Relaxed structures from a DFT study of Al on C's site next to O on C's site in C (Fd-3m)

They can include metastable forms, forms that only their symmetry keeps from distorting, and reference structures, such as a clean host or a free molecule. Many lattices were held, and may come from another functional. Learned potentials proposed many of the starting structures, and made any amorphous part.

A supercell with the defect (1 Al, 214 C and 1 O atoms, net moment 1 μB), relaxed in HSE06:
216
Lattice="0 0 10.6793 0 -10.6793 0 10.6793 0 0" pbc="T T T"
C 4.008 -10.23 0.445
C 7.578 -10.236 0.432
C 2.256 -8.42 0.446
C 5.783 -8.448 0.445
C 4.011 -6.665 0.446
C 2.228 -4.887 0.445
C 5.772 -4.9 0.446
C 9.341 -4.891 0.448
C 7.527 -3.151 0.443
C 0.438 -3.111 0.437
C 4.002 -3.112 0.443
C 2.222 -1.325 0.438
C 5.783 -1.335 0.443
C 9.354 -8.397 0.481
C 0.454 -6.653 0.454
C 7.56 -6.661 0.451
C 0.552 -10.1 0.552
C 9.192 -1.454 0.552
C 3.126 -9.335 1.339
C 6.68 -9.335 1.329
C 4.896 -7.559 1.337
C 1.343 -7.547 1.343
C 3.117 -5.778 1.336
C 6.668 -5.781 1.339
C 10.235 -5.773 1.341
C 1.332 -3.997 1.331
C 4.888 -4.004 1.334
C 8.445 -4.013 1.34
C 3.11 -2.218 1.33
C 6.661 -2.23 1.338
C 4.895 -0.442 1.332
C 10.255 -9.299 1.374
C 8.454 -7.535 1.356
C 10.208 -2.245 1.352
C 8.418 -0.462 1.368
C 1.357 -0.416 1.356
C 2.246 -10.23 2.246
C 5.785 -10.233 2.223
C 9.344 -10.229 2.231
C 4.01 -8.449 2.228
C 7.567 -8.448 2.229
C 2.229 -6.664 2.229
C 5.784 -6.673 2.228
C 9.345 -6.658 2.239
C 0.445 -4.887 2.228
C 4.002 -4.89 2.225
C 7.559 -4.897 2.23
C 2.221 -3.107 2.221
C 5.775 -3.116 2.226
C 9.341 -3.133 2.244
C 0.438 -1.325 2.221
C 4.003 -1.331 2.224
C 0.446 -8.42 2.256
C 7.531 -1.33 2.25
C 1.34 -9.335 3.125
C 4.898 -9.34 3.115
C 8.454 -9.342 3.118
C 3.117 -7.56 3.117
C 6.674 -7.563 3.117
C 10.237 -7.546 3.133
C 1.336 -5.778 3.116
C 4.893 -5.783 3.115
C 8.452 -5.782 3.121
C 3.111 -4 3.111
C 6.669 -4.005 3.113
C 10.23 -4.011 3.124
C 1.33 -2.218 3.11
C 4.888 -2.225 3.113
C 8.446 -2.226 3.12
C 3.124 -0.439 3.124
C 6.658 -0.446 3.127
C 10.232 -0.441 3.115
C 0.445 -10.23 4.007
C 4.008 -10.233 4.008
C 7.56 -10.233 4.008
C 5.786 -8.453 4.007
C 2.228 -8.449 4.01
C 9.344 -8.45 4.01
C 0.446 -6.665 4.011
C 4.005 -6.672 4.005
C 7.563 -6.676 4.007
C 2.225 -4.89 4.002
C 5.782 -4.895 4.004
C 9.342 -4.899 4.007
C 0.443 -3.112 4.002
C 4.001 -3.113 4.001
C 7.558 -3.118 4.003
C 2.224 -1.331 4.003
C 5.773 -1.334 4.007
C 9.341 -1.334 4.004
C 3.116 -9.34 4.897
C 6.674 -9.345 4.897
C 10.234 -9.343 4.897
C 1.338 -7.559 4.896
C 4.895 -7.564 4.895
C 8.454 -7.566 4.898
C 3.115 -5.783 4.892
C 6.672 -5.787 4.893
C 10.235 -5.784 4.892
C 1.335 -4.004 4.888
C 4.891 -4.006 4.891
C 8.45 -4.013 4.885
C 3.113 -2.224 4.888
C 6.667 -2.229 4.888
C 10.231 -2.226 4.89
C 1.333 -0.442 4.895
C 4.891 -0.445 4.891
C 8.451 -0.446 4.893
C 2.223 -10.232 5.785
C 5.777 -10.237 5.777
C 9.343 -10.236 5.786
C 4.007 -8.453 5.786
C 7.565 -8.458 5.791
C 0.445 -8.448 5.783
C 2.228 -6.673 5.784
C 5.784 -6.677 5.784
C 9.344 -6.667 5.779
C 0.446 -4.9 5.772
C 4.004 -4.895 5.782
C 7.56 -4.898 5.779
C 2.225 -3.115 5.775
C 5.78 -3.117 5.78
C 9.341 -3.133 5.764
C 0.443 -1.335 5.783
C 4.007 -1.334 5.773
C 7.558 -1.344 5.773
C 8.448 -2.26 6.641
C 8.461 -9.353 6.681
C 1.329 -9.335 6.679
C 4.897 -9.345 6.673
C 3.118 -7.563 6.673
C 6.676 -7.567 6.676
C 10.238 -7.543 6.661
C 1.339 -5.781 6.668
C 4.894 -5.787 6.672
C 8.452 -5.784 6.669
C 3.114 -4.005 6.669
C 6.668 -4.014 6.667
C 10.236 -4.025 6.651
C 1.338 -2.23 6.66
C 4.889 -2.229 6.666
C 6.655 -0.452 6.655
C 3.128 -0.446 6.658
C 10.221 -0.448 6.677
C 9.347 -8.414 7.546
C 0.443 -3.151 7.528
C 9.337 -1.382 7.534
C 2.25 -1.33 7.531
C 7.557 -10.262 7.557
C 0.432 -10.236 7.578
C 4.008 -10.233 7.56
C 5.791 -8.458 7.565
C 2.229 -8.448 7.567
C 0.451 -6.661 7.56
C 4.007 -6.676 7.563
C 7.56 -6.667 7.56
C 2.23 -4.896 7.559
C 5.779 -4.898 7.56
C 9.343 -4.897 7.556
C 4.003 -3.118 7.558
C 7.555 -3.132 7.555
C 5.773 -1.344 7.558
C 8.303 -0.648 8.302
C 10.274 -9.211 8.433
C 1.34 -4.013 8.444
C 4.886 -4.013 8.449
C 8.449 -4.014 8.449
C 6.642 -2.26 8.448
C 10.251 -2.279 8.403
C 3.121 -2.226 8.446
C 1.368 -0.462 8.417
C 6.682 -9.353 8.46
C 3.119 -9.342 8.453
C 4.899 -7.566 8.453
C 1.356 -7.535 8.453
C 8.453 -7.539 8.452
C 3.121 -5.782 8.451
C 6.67 -5.784 8.451
C 10.237 -5.776 8.45
C 4.894 -0.446 8.45
C 0.552 -1.454 9.192
C 2.231 -10.229 9.344
C 5.786 -10.236 9.343
C 4.01 -8.45 9.344
C 7.546 -8.414 9.347
C 2.239 -6.658 9.345
C 5.779 -6.667 9.344
C 9.346 -6.655 9.346
C 0.448 -4.891 9.342
C 4.007 -4.899 9.342
C 7.556 -4.898 9.343
C 2.244 -3.133 9.341
C 5.764 -3.134 9.341
C 9.34 -3.13 9.34
C 7.533 -1.383 9.337
C 4.004 -1.334 9.341
O 9.351 -9.855 9.35
C 0.482 -8.396 9.354
C 4.897 -9.343 10.234
C 3.134 -7.545 10.237
C 6.661 -7.543 10.238
C 10.245 -7.527 10.244
C 1.341 -5.773 10.235
C 4.892 -5.784 10.234
C 8.451 -5.776 10.236
C 3.124 -4.011 10.229
C 6.651 -4.025 10.235
C 10.232 -4.006 10.232
C 1.353 -2.245 10.208
C 4.89 -2.226 10.23
C 3.116 -0.441 10.232
C 6.678 -0.449 10.221
Al 10.179 -0.424 10.179
C 1.375 -9.299 10.255
C 8.434 -9.211 10.273
C 8.404 -2.279 10.25
